Calculated properties

We ran DD-PBE0 on r2SCAN geometries on an extra Sr atom in organosilicate glass (SiCOH) with one methyl group to three Si (charge +1, Fermi level at mid-gap, mean over cells' lowest sites) (remark: not checked against measurements; the glass is a bond-switching model) and found that its insertion energy relative to an isolated Sr atom is -2.40 eV.
We ran optB86b-vdW on r2SCAN geometries on Cd on Al's site in PtAl2 (Fm-3m) (remark: not checked against measurements) and found that its solution energy of Cd relative to bulk Cd and bulk Al is 1.28 eV.
When an indium-on-silicon substitution in NbSi2 (P6222, #180) (rich limits from the elemental reference phases or the onset of spontaneous vacancy formation, neglecting secondary compound phases) is calculated with RPBE on r2SCAN geometries (remark: not checked against measurements), the heat of solution of bulk indium at the Nb-rich limit is 1.14 eV and the heat of solution of bulk indium at the Si-rich limit is 1.93 eV.
When a substitutional cadmium dopant in Ir (Fm-3m, #225) is calculated with DFT-r2SCAN (remark: not checked against measurements), the dissolution energy of Cd, referenced to bulk Cd is 1.05 eV.